Calculated properties

Ag1 Lu1 P2 Zn1 [P3m1, trigonal] (+1% uniaxial strain along [0001]) was studied in PBEsol, where its lattice parameter a equals 3.991 Å, its unit-cell parameter c equals 6.594 Å, its ρ equals 7.489 g cm⁻³, its nearest-neighbor distance averaged over all atoms equals 2.524 Å, its minimum first-shell distance around Ag equals 2.490 Å and its distance from silver to the furthest atom in its first coordination sphere equals 2.849 Å.
O5 Ta1 V1 [P2/m, monoclinic] was studied in PBEsol, where its lattice parameter a equals 3.803 Å, its lattice constant b equals 3.606 Å, its unit-cell parameter c equals 12.46 Å, its ρ equals 6.112 g cm⁻³, its nearest-neighbor distance averaged over all atoms equals 1.816 Å and its β (conventional cell) equals 97.30 degrees.
Within PBEsol, PdNi7Si8 [Cm] (-1% biaxial strain in the (001) plane) is found to have a lattice parameter a of 10.26 Å, a lattice constant b of 6.639 Å, a unit-cell parameter c of 7.638 Å, a ρ of 6.381 g cm⁻³, a nearest-neighbor distance averaged over all atoms of 2.274 Å and a minimum first-shell distance around Ni of 2.243 Å.
Within PBEsol, Ge1 Si2 Sn1 [R3m, rhombohedral] is found to have a lattice parameter a of 4.064 Å, a unit-cell parameter c of 20.11 Å, a ρ of 4.288 g cm⁻³ and a nearest-neighbor distance averaged over all atoms of 2.446 Å.